DFT results

At the DFT (LDA) level, orthorhombic La₂NiCuGe₄ (space group Amm2, orthorhombic) (remark: doubtful: it includes the strain energy of another functional's geometry) shows a formation energy per atom of -0.76 eV atom⁻¹. According to RPA@r²SCAN, cubic LaPt₄Ag (space group F4̄3m, cubic) has a formation energy per atom of -0.72 eV atom⁻¹. At the DFT-PBEsol level, PdSi2 (space group I4/mmm) shows a formation energy per atom of -0.07 eV atom⁻¹. At the SevenNet-0 (machine-learned potential) level, rhombohedral CuZrF₆ (space group R3̄, rhombohedral) (remark: doubtful: it includes the strain energy of another functional's geometry) shows a formation energy per atom of -2.78 eV atom⁻¹. At the DFT-r2SCAN level, W2NbS5Te (space group P3m1) (remark: doubtful: it includes the strain energy of another functional's geometry) shows a formation energy per atom of -0.84 eV atom⁻¹. At the BEEF-vdW level, CuBeSe2 (space group I-42d) shows a formation energy per atom of -0.39 eV atom⁻¹. At the LAK level, VCuCd2 (space group P4/mmm) shows a formation energy per atom of 0.19 eV atom⁻¹. According to DFT-PBEsol, orthorhombic ordered Ba₀.₂₅Ca₀.₇₅S (space group Cmmm, orthorhombic) has a formation energy per atom of -2.14 eV atom⁻¹. At the rev-vdW-DF2 level, trigonal ordered Hf₀.₂Ti₀.₈Te₂ (space group P3̄m1, trigonal) shows a formation energy per atom of -0.74 eV atom⁻¹. At the DFT-PBEsol level, SrCa3Ge4O12 (space group Pm) shows a formation energy per atom of -2.37 eV atom⁻¹. At the DFT-HSE06 level, PbSn2HgS4 (space group P2/m) (remark: doubtful: it includes the strain energy of another functional's geometry) shows a formation energy per atom of -0.28 eV atom⁻¹. At the MACE-MPA-0 (machine-learned potential) level, V3In (space group P63/mmc) shows a formation energy per atom of 0.14 eV atom⁻¹.